DFT results

At the r2SCAN level, a Ga atom (bonded to 4 O; 3.09 Å from the defect) at an O vacancy holding two H (charge 0; as two H on metals; the missing O was bonded to 2 In and 2 Zn; nearest metals Zn at 2.1 Å, In at 2.2 Å, Zn at 2.6 Å, In at 3.2 Å and Ga at 3.4 Å) in low-density amorphous InGaZnO4 (5.24 g/cm³) (remark: not checked against measurements; a learned potential made the glass; includes a lasting rearrangement of the glass; with the core hole its sign may differ) shows an initial-state Ga 1s binding-energy shift (relative to its element's mean in the defect-free film) of -0.02 eV and an initial-state Ga 1s binding-energy shift (relative to the same atom without the defect) of 0.01 eV.